Within Boltzmann equation in PET-MAD, on a structure that the potential relaxed and DFT didn't, In4AsP3 (P-43m) (temperature: 300) is found to have an off-diagonal share of the lattice thermal conductivity at 300 K in an MLIP-based BTE calculation of 0.46 %, a 4-phonon scattering normalised by total scattering for heat-transporting modes at 300 K (phonon Boltzmann equation, MLFF) of 25.1 %, a thermal-conductivity-weighted median phonon mean free path at 300 K from the BTE with a machine-learning interatomic potential of 881.0 nm, an a-axis lattice thermal conductivity at 300 K (BTE, machine-learned potential) of 42.17 W/mK, a bb component of the lattice thermal conductivity tensor at 300 K (BTE with MLIP force constants) of 42.17 W/mK and a c-axis lattice thermal conductivity at 300 K from the Boltzmann transport equation with a machine-learned potential of 42.17 W/mK. Y$_4$Rh$_3$PtSbTe$_3$ (R3m, No. 160) (temperature: 300) was studied in Boltzmann equation in PET-MAD, on a structure that the potential relaxed and DFT didn't, where its off-diagonal share of the lattice thermal conductivity at 300 K in an MLIP-based BTE calculation equals 8.13 %, its 4-phonon scattering normalised by total scattering for heat-transporting modes at 300 K (phonon Boltzmann equation, MLFF) equals 7.5 %, its thermal-conductivity-weighted median phonon mean free path at 300 K from the BTE with a machine-learning interatomic potential equals 19.9 nm, its a-axis lattice thermal conductivity at 300 K (BTE, machine-learned potential) equals 1.93 W/mK, its bb component of the lattice thermal conductivity tensor at 300 K (BTE with MLIP force constants) equals 1.93 W/mK and its c-axis lattice thermal conductivity at 300 K from the Boltzmann transport equation with a machine-learned potential equals 2.36 W/mK.